DFT (r2SCAN) gives tetragonal In7Bi (I4/mmm) a states at the Fermi level of 0.42 per eV per atom.
DFT (r2SCAN) predicts that tetragonal PdCu9Au2 (P4/mmm) (remark: metallic, and in good metals electrons carry most of the heat) has a bulk over shear modulus of 2.72, a longitudinal sound speed of 4.61 km/s, a transverse sound speed of 2.29 km/s, a mean sound speed of 2.57 km/s, a Debye temperature of 327 K and a minimum lattice thermal conductivity of 0.93 W/(m K).
DFT (r2SCAN) predicts that monoclinic Ag4S2F3 (C2/c) has a plasma frequency of 1.75 eV, a rms Fermi velocity of 2.83 ×10⁵ m/s, a resistivity times mean free path of 47.7 ×10⁻¹⁶ Ω m², a lowest plasma frequency of 0.48 eV, a highest plasma frequency of 2.18 eV and a resistivity times mean free path along best axis of 32.0 ×10⁻¹⁶ Ω m².
r²SCAN+rVV10 gives triclinic C36H29N3O8 (P1) an electron mass (at 6° from [110]) of 0.84 m_e and an electron mass (at 5° from [1−10]) of 2.0 m_e.
r²SCAN+U shifted to the HSE06 gap gives Co3P6O20 (C2221) a theoretical onset above band gap of 0.05 eV, an onset of direct absorption at 10 per μm of 1.65 eV, a direct absorption at 589 nm of 19 per μm and an efficiency of an ideal solar cell 0.5 μm thick by direct absorption of 29.9 %.
DFT (r2SCAN) predicts that monoclinic ZrTi5N4 (C2/m) has an elastic constant (C11) of 416 GPa, an elastic constant (C12) of 104 GPa, an elastic constant (C13) of 136 GPa, an elastic constant (C22) of 416 GPa, an elastic constant (C23) of 122 GPa and an elastic constant (C33) of 357 GPa.
DFT (r2SCAN) gives cubic CuNi5S8 (F-43m) an electrons per atom (filled shells, Cu 3d) of 9.6, a band centre from the Fermi level (filled shells, Cu 3d) of -3.07 eV, an electrons per atom (filled shells, Ni 3d) of 8.5, a band centre from the Fermi level (filled shells, Ni 3d) of -2.91 eV, an electrons per atom (filled shells, S 3p) of 4.6 and a band centre from the Fermi level (filled shells, S 3p) of -4.31 eV.
DFT (r2SCAN) gives beta-Ba(OH)2 an electron density of states mass of 0.44 m_e, an effective density of conduction states at 300 K of 7.4e+18 per cm³, a distance to the next conduction band of 0.65 eV, a hole mass of 5.9 m_e, a hole density of states mass of 5.1 m_e and an effective density of valence states at 300 K of 2.9e+20 per cm³.